Computed values

When the etch step (*Ge)(*GeH)2Ge• + SF4(g) → (*Ge)(*GeH)2GeF + SF3(g) (the dangling bond taking F from SF4) on Ge(110) surface with each topmost Ge atom bonded to one H atom (in-plane cell area of 1.36 nm²) is calculated with r²SCAN+rVV10 (remark: this method missed its lab check on barriers; semilocal DFT tends to lower or remove radicals' barriers), the activation energy Ea with respect to the adsorbed reactant state is 0.42 eV, the ΔETS vs. isolated reactants is -0.02 eV, the reverse barrier from the adsorbed products is 1.10 eV and the overall reaction barrier, taken as the greatest climb from any state to a later one on the energy profile including desorption is 0.42 eV.
We ran HSE06-D3(BJ)//r²SCAN+rVV10 with a CCSD(T) cluster correction on the reaction N-Ti(NMe2)3* + N2H4 → N-Ti(NMe2)2(NHNH2)* + HNMe2 (co-reactant's ligand exchange; following N-H* + Ti(NMe2)4 → N-Ti(NMe2)3* + HNMe2; the grafted Ti is bonded to one NH of the surface) on β-Si₃N₄(0001) slab with 6.0 NH₂ and 6.0 NH surface sites per nm² (simulation cell of area 1.50 nm²) (remark: r2SCAN+rVV10 missed its lab check on barriers) and found that its reaction barrier with respect to the adsorbed initial state is 1.12 eV, its ΔETS (vs. separated reactants) is 0.45 eV, its reverse barrier from the adsorbed products is 0.42 eV and its overall barrier for reaction and desorption, taken as the largest uphill energy difference from any earlier to any later state is 1.12 eV.
We ran r²SCAN+rVV10 on the reaction O-H* + Sn(OMe)4 → O-Sn(OMe)3* + MeOH (first ligand exchange) on OH-terminated amorphous InGaZnO₄ (6.9 OH nm⁻²) (simulation cell of area 1.16 nm²) (remark: this method missed its lab check on barriers; one patch of a glass that a learned potential made) and found that its reaction barrier with respect to the adsorbed initial state is 0.50 eV, its ΔETS (vs. separated reactants) is -2.64 eV, its reverse barrier from the adsorbed products is 0.28 eV and its overall barrier for reaction and desorption, taken as the largest uphill energy difference from any earlier to any later state is 1.20 eV.
When the etch step (*Si)2SiBr2 → the surface without it + SiBr2(g) (SiBr2 leaving; once the site has reacted with 1 HBr) on Si(100)-(2×1), with one H on each dimer atom (1.18 nm² cell) is calculated with rev-vdW-DF2//r²SCAN+rVV10 (remark: r2SCAN+rVV10 missed its lab check on barriers; a lower path may exist; the products lie above the transition state; the saddle covers only part of the step), the activation energy is 2.19 eV and the overall reaction barrier, taken as the greatest climb from any state to a later one on the energy profile including desorption is 2.97 eV.